Computed values

Calculations on the reaction [C6H6N]* + MoOCl4 → Cl* + [C6H6N]MoOCl3 at a full inhibitor layer of aniline (bound by aniline + OH* → C6H6N* + H2O; 4.5 per nm²) on a-Al2O3 slab with 7.2 surface OH per nm² (in-plane cell area 1.11 nm², pressure of the gas 10 Pa) with transition-state theory on optB88-vdW//r²SCAN+rVV10 (remark: not checked against measurements; a higher saddle may lie on the way; from a constrained structure, not a true saddle; one patch of a glass that a learned potential made; the adsorbed precursor is ionized, so this holds only at about one per cell; the constraint may raise the top; the slab has a lower form; with estimated vibrations) yield a log10 of the rate constant of the reaction from the adsorbed state in s⁻¹ (400 °C) of -15.1. Calculations on the reaction O-H* + Ru(PhEt)(Et-chd) → O-Ru(PhEt)(Et-chd·H)* (Ru(PhEt)(Et-chd) = (1-ethyl-1,4-cyclohexadiene)(ethylbenzene)ruthenium) at a full inhibitor layer of butylphosphonic acid (bound by BuPO3H2 + OH* → PC4H10O3* + H2O; 3.4 per nm²), less one molecule per cell, on amorphous SiO2 with 4.1 OH per nm² (1.45 nm² cell, gas at 10 Pa) with transition-state theory on rev-vdW-DF2//r²SCAN+rVV10 (remark: not checked against measurements; a spectator ligand has slipped on or left its metal; an unconfirmed saddle; one patch of a glass that a learned potential made; the slab has a lower form; with estimated vibrations) yield a log10 of the rate constant of the reaction from the adsorbed state in s⁻¹ (250 °C) of -5.5. With transition-state theory on optB88-vdW//r²SCAN+rVV10, we obtain for the reaction [C2H2N3]* + Hf(NMe2)4 → NMe2* + [C2H2N3]Hf(NMe2)3 (Hf(NMe2)4 = tetrakis(dimethylamido)hafnium) at a full inhibitor layer of 1,2,4-triazole (bound by triazole + NH2* → C2H2N3* + NH3; 3.4 per nm²), less one molecule per cell, on NH2/NH-terminated amorphous Si3N4 (4.3 NH2/nm², 4.3 NH/nm²) (in-plane cell area 1.16 nm², pressure of the gas 10 Pa) (remark: not checked against measurements; its edge-sharing tetrahedra may be unusually reactive; one patch of a glass that a learned potential made; the slab has a lower form; with estimated vibrations) a log10 of the rate constant of the reaction from the adsorbed state in s⁻¹ (250 °C) of -6.0. With transition-state theory on rev-vdW-DF2//r²SCAN+rVV10, we obtain for the reaction Ru(tmm)(CO)3 → Ru(tmm)(CO)2* + CO* (Ru(tmm)(CO)3 = tricarbonyl(trimethylenemethane)ruthenium) at a full inhibitor layer of acetylacetone (enol) (bound by Hacac → C5H7O2* + ½ H2; 2.5 per nm²), less one molecule per cell, on clean ruthenium (0001) surface (in-plane cell area 1.57 nm², pressure of the gas 10 Pa) (remark: not checked against measurements; from a constrained structure, not a true saddle; the top may be a constrained point on the way into the layer; with estimated vibrations) a log10 of the rate constant of the reaction from the adsorbed state in s⁻¹ (250 °C) of 5.3.